First-principles data

Compound, Case, Functional, Remark, mid-film ε_⊥ (vs. bulk clamped to the film's in-plane lattice) [%]
shorted ferroelectric capacitor with P4mm PbZr0.5Ti0.5O3(001) meeting the terminal Ir plane of IrAl(001) at both interfaces, "17 cation planes thick, ending in (Zr,Ti)O2, ordered alloy, CsCl-type IrAl strained to fit the film, abrupt single-domain model", r2SCAN+rVV10, not checked against measurements; the electrode is strained by up to 5.7%, -0.9
short-circuited TiN(111)/ZnO(0001)/TiN(111) capacitor with a wurtzite film and Ti-terminated electrodes, "thickness 8 cation planes, NaCl-type TiN strained to the film, monodomain", r2SCAN+rVV10, not checked against measurements; an interface reacted, 0.2